DFT results

With RPBE on rescaled rev-vdW-DF2 geometries, we obtain for one As atom filling a monovacancy 4.7 Å beneath the Al(111) surface (remark: the same calculation in rev-vdW-DF2 missed its lab check on pure metals) a substitution energy E_sub with AsH3 gas minus 3/2 H2 as the As reservoir and solid Al as the Al reservoir of 0.16 eV.

With DFT (PBEsol), we obtain for the band of the Al-N stretch of NH2 bonded to Al (mixed with the motion of the slab's own bonds; 2 modes per cell) at the reacting site before the step N-H* + HfCl4 → N-HfCl3* + HCl on NH2/H-terminated AlN(10-10) (one NH2 on each surface Al, one H on each surface N) (0.9 nm² cell) an average length of the stretching bonds of 1.843 Å.

Calculations on the removal of one surface atom as Ni(g) on clean NiAl(110) surface after uptake of 4.3 N atoms/nm² (0.92 nm² cell) with rev-vdW-DF2//r²SCAN+rVV10 (remark: not checked against measurements; a rebuilt layer, which a real surface needn't reach; an upper bound) yield an E_removal (easiest site found, any ligands from the surface) of 5.41 eV.

Calculations on the gas-phase reaction MoO2Br2 + SiH(NH2)3 → MoH(O)2Br + SiBr(NH2)3 (second reactant: a molecular model of a hydride on nitride; surface modeled: silicon nitride) with transition-state theory with Eckart tunneling on ωB97M-V//ωB97X-D3(BJ) (ωB97X-V for some structures) (remark: not checked against measurements; another of the model's groups binds in the highest saddle, which may lie too low) yield a log₁₀[k∞(100 °C)/(cm³ molec⁻¹ s⁻¹)] of -19.7, a log₁₀[k∞(200 °C)/(cm³ molec⁻¹ s⁻¹)] of -19.0, a log₁₀[k∞(300 °C)/(cm³ molec⁻¹ s⁻¹)] of -18.6 and a log₁₀[k∞(400 °C)/(cm³ molec⁻¹ s⁻¹)] of -18.2.

With r2SCAN meta-GGA, we obtain for a Zn atom (bonded to 4 O; 3.65 Å from the defect) at interstitial H (charge -1; as H on metal; nearest metals Zn at 1.7 Å, Zn at 1.8 Å, Ga at 3.3 Å, In at 3.5 Å and In at 3.6 Å) in reduced-density amorphous InGaZnO4 (ρ = 5.24 g cm⁻³) (remark: such values missed their lab check; a learned potential made the glass; usually not the lowest form at this charge; includes a lasting rearrangement of the glass) a ⁶⁷Zn quadrupolar coupling constant C_Q of 29.1 MHz and a quadrupole asymmetry parameter η of 0.70.

With r²SCAN+rVV10, we obtain for fluorinated monoclinic HfO2(001) with 7.6 bridging F/nm², after adsorption of 7.6 HF/nm² (1.05 nm² cell) (remark: a rebuilt layer, which a real surface needn't reach; the starting surface has a lower form) a pre-modification mean Bader charge of surface O that becomes bonded to 2 added H of -1.22 e, a Q_Bader (mean, after modification) of surface O bonded to 2 added H of -1.23 e, a mean d(O–Hf) of intact back bonds, pre-modification, surface O receiving 2 added H of 1.959 Å and a mean O–Hf back-bond length after modification, intact back bonds of surface O bonded to 2 added H of 2.303 Å.

With r²SCAN-D4/SMD//B3LYP-D4, we obtain for Ge–H bond cleavage in the germanium cluster model Ge(GeH3)2(OH)-H by HF2⁻ in aqueous solution (3 further explicit waters, etchant at 1 mol/L, associative path) (remark: this method missed its lab check; no saddle was found, so a constrained structure stands in for it) a G(TS1) − G(separated reactants) for Ge–F formation at 25 °C of 58.3 kJ mol⁻¹.

Calculations on a C atom (in C9H24N3Zr; bonded to 3 H and C; one of 3 alike) of the adsorbed product of the step O-H* + Zr(NEtMe)4 → O-Zr(NEtMe)3* + HNEtMe on α-cristobalite SiO2(101) surface with 4.9 single silanol groups per nm² (coverage 0.61 per nm²) with r²SCAN ΔSCF on r²SCAN+rVV10 geometries (remark: its lab check passed, but had no case like this; the product may have lower forms) yield a C 1s core-level binding energy (CLBE, from the surface's pre-adsorption vacuum level, aligned to one measured peak) of 290.08 eV.

With PBE0-D3(BJ)//ωB97X-D3(BJ), we obtain for the gas-phase insertion Ta(CH3)3Cl2 + SiH2 → Ta(SiH2CH3)(CH3)2Cl2 (remark: the same calculation in ωB97M-V missed its lab check on transition metals' reaction enthalpies) an enthalpy of reaction at 298 K of -248.6 kJ mol⁻¹.

Calculations on the reaction Mo(C6H6)2 → C12H11Mo* + H* (by C-H scission) at a full inhibitor layer of bis(dimethylamino)dimethylsilane (bound by SiMe2(NMe2)2 → SiC6H17N2* + ½ H2; 2.0 per nm²) on bare (110) face of molybdenum (1.54 nm² cell) with rev-vdW-DF2//r²SCAN+rVV10 (remark: not checked against measurements; an unconfirmed saddle; the inhibitors move aside, over an unknown barrier) yield an Ea from the adsorbed state of 2.00 eV.

With r²SCAN+rVV10, we obtain for the reaction Ru(tmm)(CO)3 → Ru(tmm)(CO)2* + CO (Ru(tmm)(CO)3 = tricarbonyl(trimethylenemethane)ruthenium) at a full inhibitor layer of trimethoxy(propyl)silane (bound by Si(nPr)(OMe)3 + H* → SiC5H13O2* + CH4O; 1.6 per nm²), less one molecule per cell, on amorphous Ta2O5 with 4.7 OH per nm² (1.27 nm² cell) (remark: not checked against measurements; an unconfirmed saddle; one patch of a glass that a learned potential made; the slab has a lower form) a ΔE‡ relative to the separated reactants of 0.92 eV, an Ea from the adsorbed state of 1.63 eV and a transition-state destabilization by the inhibitor (positive if raised), inhibited minus uninhibited surface at their respective best sites of 0.23 eV.

With HSE06 on r²SCAN+rVV10 geometries, we obtain for (Zn, Hf)-codoped w-GaN with Zn on 25% and Hf on 25% of cation sites (stress-free, one quasi-random Ga24Zn12Hf12N48 cell) (remark: this method missed its lab check) a theoretical energy gap (counting any defect levels) of 2.51 eV.